| formula | space group | system | theory | remark | result |
|---|---|---|---|---|---|
| scandium niobium oxide ScNbO₄ | Pmn2₁, no. 31 | uniaxial strain ε = -2% along [001] | DFT (PBEsol) | - | total energy per atom referenced to zero strain 3.424 meV atom⁻¹; uniaxial stress σ (positive in tension) -4.698 GPa |
| potassium cadmium antimonide KCdSb | P4/nmm, no. 129 | (001) biaxial strain, ε = -3% | DFT (PBE) | - | total energy per atom referenced to zero strain 11.26 meV atom⁻¹; average of the two in-plane principal stresses (tension taken as positive) -1.519 GPa |
| ordered Sc₀.₂₅In₀.₇₅N | Pm-3m, no. 221 | uniaxial strain ε = -2.4% along [111] | DFT (PBE) | - | total energy per atom referenced to zero strain 6.889 meV atom⁻¹; uniaxial stress σ (positive in tension) -7.042 GPa |
| CuAu-type In₀.₅Ga₀.₅As | - | (001) biaxial strain, ε = -0.75% | PBE+D3(BJ) | - | total energy per atom referenced to zero strain 1.598 meV atom⁻¹; average of the two in-plane principal stresses (tension taken as positive) -0.668 GPa |
| zinc tin oxide ZnSnO₃ | R32, no. 155 | +2% biaxial (0001) strain at constant perpendicular cell length | PBEsol+D3 | - | total energy per atom referenced to zero strain 12.00 meV atom⁻¹; average of the two in-plane principal stresses (tension taken as positive) 8.074 GPa |
| perovskite BaZrS3 | Pnma | -3% biaxial strain in the (010) plane | CHGNet 0.3.0+D3(BJ) (machine-learned potential) | - | total energy per atom referenced to zero strain 12.71 meV atom⁻¹; average of the two in-plane principal stresses (tension taken as positive) -2.763 GPa |
| anatase TiO₂ | I4₁/amd, no. 141 | uniaxial strain ε = -2.4% along [001] | PET-MAD-S 1.6 (machine-learned potential) | - | total energy per atom referenced to zero strain 2.502 meV atom⁻¹; uniaxial stress σ (positive in tension) -2.924 GPa |
| ordered Mg₀.₂₅Zn₀.₇₅O | Cm, no. 8 | (100) biaxial strain, ε = +1.2% | MACE-MPA-0 (machine-learned potential) | - | total energy per atom referenced to zero strain 2.243 meV atom⁻¹; average of the two in-plane principal stresses (tension taken as positive) 2.379 GPa |
| tetragonal MoO₂ | - | uniaxial strain ε = +1.2% along [001] | CHGNet 0.3.0 (machine-learned potential) | - | total energy per atom referenced to zero strain 1.010 meV atom⁻¹; uniaxial stress σ (positive in tension) 2.107 GPa |
| Hf2TiMoSi2 | P21/m | -2.4% biaxial strain in the (010) plane | MACE-MPA-0 (machine-learned potential) | - | total energy per atom referenced to zero strain 15.01 meV atom⁻¹; average of the two in-plane principal stresses (tension taken as positive) -5.654 GPa |
| ordered Sn₁.₅Ge₀.₅SiN₄ | Pm, no. 6 | (001) biaxial strain, ε = +0.75% | SevenNet-0 (machine-learned potential) | - | total energy per atom referenced to zero strain 0.816 meV atom⁻¹; average of the two in-plane principal stresses (tension taken as positive) 1.249 GPa |
| aluminum nitride AlN | - | -1.5% biaxial (0001) strain at constant perpendicular cell length | DFT (PBE) | - | total energy per atom referenced to zero strain 7.933 meV atom⁻¹; average of the two in-plane principal stresses (tension taken as positive) -8.055 GPa |
| PbSi₅N₈ | R-3m, no. 166 | +4.5% biaxial (0001) strain at constant perpendicular cell length | r2SCAN meta-GGA | - | total energy per atom referenced to zero strain 74.98 meV atom⁻¹; average of the two in-plane principal stresses (tension taken as positive) 25.75 GPa |
| Hf2VS6 | C2/m | +3.6% biaxial strain in the (010) plane, other dimensions held | PBE+D3(BJ) | doubtful | total energy per atom referenced to zero strain 14.49 meV atom⁻¹ |
| hafnium oxide HfO₂ | C2/m, no. 12 | +1.6% biaxial (100) strain at constant perpendicular cell length | r2SCAN meta-GGA | - | total energy per atom referenced to zero strain 9.274 meV atom⁻¹; average of the two in-plane principal stresses (tension taken as positive) 6.576 GPa |
| CdHgS2 | R3m | +2.4% biaxial strain in the (0001) plane, other dimensions held | r2SCAN meta-GGA | - | total energy per atom referenced to zero strain 11.49 meV atom⁻¹; average of the two in-plane principal stresses (tension taken as positive) 2.989 GPa |
| HgCd₂S₂Se | P3m1, no. 156 | shear strain of +4.5% between the [0001] and [11-20] directions | DFT (PBE) | - | total energy per atom referenced to zero strain 2.317 meV atom⁻¹; stress in shear 0.606 GPa |
| ferroelectric LiTaO3 | R3c | +1.2% biaxial strain in the (0001) plane | SevenNet-l3i5+D3(BJ) (machine-learned potential) | - | total energy per atom referenced to zero strain 2.113 meV atom⁻¹; average of the two in-plane principal stresses (tension taken as positive) 2.631 GPa |
| ordered In₀.₅Ga₀.₅S | P-6m2, no. 187 | +3% axial strain along [0001] at fixed cross-section | SevenNet-l3i5+D3(BJ) (machine-learned potential) | - | total energy per atom referenced to zero strain 2.702 meV atom⁻¹; uniaxial stress σ (positive in tension) 1.024 GPa |
| ordered Sc₀.₄In₀.₄Al₀.₂N | C2/m, no. 12 | +1.5% axial strain along [010] at fixed cross-section | CHGNet 0.3.0 (machine-learned potential) | - | total energy per atom referenced to zero strain 1.907 meV atom⁻¹; uniaxial stress σ (positive in tension) 3.352 GPa |
| cubic LaAlO₃ | - | uniaxial strain ε = +1.5% along [110] | MACE-MPA-0 (machine-learned potential) | - | total energy per atom referenced to zero strain 2.425 meV atom⁻¹; uniaxial stress σ (positive in tension) 4.632 GPa |
| ordered Ga₀.₅Al₀.₅BN₂ | Cm, no. 8 | (001) biaxial strain, ε = -1.2% | PET-OMAD-S+D3(BJ) (machine-learned potential) | - | total energy per atom referenced to zero strain 3.978 meV atom⁻¹; average of the two in-plane principal stresses (tension taken as positive) -6.678 GPa |
| tin hafnium nitride SnHf₅N₈ | R-3m, no. 166 | -3% biaxial (0001) strain at constant perpendicular cell length | MACE-MPA-0 (machine-learned potential) | - | total energy per atom referenced to zero strain 35.11 meV atom⁻¹; average of the two in-plane principal stresses (tension taken as positive) -15.31 GPa |
| cubic double perovskite Sr₂CrReO₆ | - | (111) biaxial strain, ε = -1.2% | SevenNet-0 (machine-learned potential) | - | total energy per atom referenced to zero strain 2.500 meV atom⁻¹; average of the two in-plane principal stresses (tension taken as positive) -2.722 GPa |